r2SCAN run on Rh4Sn3Bi [Pm, monoclinic] finished: elastic constant C46 = -1.7 GPa
r2SCAN run on Sc6AsP5 [C2/m, monoclinic] finished: elastic constant C11 = 187 GPa, elastic constant C12 = 51.6 GPa, elastic constant C13 = 63.4 GPa, elastic constant C22 = 187 GPa, elastic constant C23 = 63.7 GPa, elastic constant C33 = 175 GPa